Calculated properties

With PET-MAD, by classical dynamics, we obtain for rhombohedral AgScSe2 (space group R3m, no. 160) (element: Ag, temperature: 400, vacancies: 2) (remark: from simulated cells that differ widely) a log₁₀ D*(Ag) (value or upper bound, 400 K, 2% Ag vacancies, uMLIP MD) of -5.90 cm²/s and a base-10 logarithm of the silver ion conductivity (or its upper limit) at 400 K with 2% vacancies on the silver sublattice from molecular dynamics using a universal machine-learning potential of -0.91 S/cm.